Simulation summary

| compound | functional | shear modulus (Hill average) [GPa] | Young's modulus (Hill average) [GPa] | elastic constant C11 [GPa] | elastic constant C12 [GPa] | elastic constant C44 [GPa] | Poisson's ratio (Hill average) |
|---|---|---|---|---|---|---|---|
| inverse perovskite Sc3InN | MACE-MPA-0 (machine-learned potential) | 79.37 | 188.6 | 178.5 | 61.73 | 97.48 | 0.188 |